{"compound": "LaCuAl3", "space_group": "#107", "method": "SOGGA", "average volume per atom [Å^3/atom]": 19.1}
{"compound": "HfSeTe", "space_group": "#156", "method": "LDA", "average volume per atom [Å^3/atom]": 25.6}